First-principles data

Task: estimate the r2SCAN result for substitutional S on the As site at the Al-core 90° Shockley partial in aluminum arsenide (F-43m) (Burgers vector 1/6⟨112⟩, line along ⟨110⟩, glide plane (111), core structure: glide set, with the double-period reconstruction, one defect per 16.1 Å of line) (remark: this method missed its lab check in Si; includes the potential of a charged line, which depends on the cell).
Answer: E_b to the dislocation (q = +1, E_b > 0 attractive) 0.68 eV